First-principles data

low-cristobalite SiO2(101) (single-silanol coverage: 4.9 nm⁻²), band of the O-H stretch of OH bonded to Si and Y (one mode per cell) at the reacting site before the step Y-O-H* + HfCl4 → Y-O-HfCl3* + HCl (earlier: YCp3 binds at O-H and loses Cp as CpH, then H2O replaces the grafted group's Cp with OH, releasing CpH (twice)), cell covering 1.6 square nanometres / GGA-PBEsol (remark: not checked against measurements; one OH had gained or lost an atom beforehand, which the equation doesn't show) / infrared intensity per cell for polarization perpendicular to the surface: 30 km/mol